Computed values

monoclinic Br2ILi6N (C2/m, no. 12) by r2SCAN meta-GGA → average QTAIM charge of Li 0.88 e, average QTAIM charge of N -2.49 e, average QTAIM charge of I -0.91 e, average QTAIM charge of Br -0.94 e
CuNiRhO4 (Imma) by HSE06 hybrid DFT → theoretical Eg (one spin channel) 3.32 eV
TiNF (P4/nmm) by r2SCAN meta-GGA → nearest-neighbour Ti–F distance 1.78 Å, nearest-neighbour Ti–N distance 2.00 Å
orthorhombic Br3ClCs2Sr (Immm, no. 71) by r2SCAN+rVV10 → E_f -2.29 eV per atom